Computed values

1. orthorhombic PbBa3Te4 [Cmcm], temperature: 600, bands: hse06, doping: 21: Boltzmann transport with scattering in proportion to the density of states (r²SCAN's bands fitted to HSE06's, with spin-orbit coupling) Seebeck coefficient with 10²¹ electrons per cm³ at 600 K, with scattering in proportion to the density of states -42 μV/K, Seebeck coefficient with 10²¹ holes per cm³ at 600 K, with scattering in proportion to the density of states 22 μV/K
2. orthorhombic Co2Ti2ScSb3 [Pmn21], temperature: 600, bands: hse06, doping: 21: Boltzmann transport with scattering in proportion to the density of states (r²SCAN's bands fitted to HSE06's, with spin-orbit coupling) Seebeck coefficient with 10²¹ electrons per cm³ at 600 K, with scattering in proportion to the density of states -106 μV/K, Seebeck coefficient with 10²¹ holes per cm³ at 600 K, with scattering in proportion to the density of states 22 μV/K
3. orthorhombic PbBa2RaTe4 [Cmmm], temperature: 600, bands: hse06, doping: 21: Boltzmann transport with scattering in proportion to the density of states (r²SCAN's bands fitted to HSE06's, with spin-orbit coupling) Seebeck coefficient with 10²¹ electrons per cm³ at 600 K, with scattering in proportion to the density of states -11 μV/K, Seebeck coefficient with 10²¹ holes per cm³ at 600 K, with scattering in proportion to the density of states 13 μV/K
4. monoclinic AgP2 [P21/c], temperature: 600, bands: hse06, doping: 21: Boltzmann transport with scattering in proportion to the density of states (r²SCAN's bands fitted to HSE06's, with spin-orbit coupling) Seebeck coefficient with 10²¹ electrons per cm³ at 600 K, with scattering in proportion to the density of states 7 μV/K, Seebeck coefficient with 10²¹ holes per cm³ at 600 K, with scattering in proportion to the density of states 6 μV/K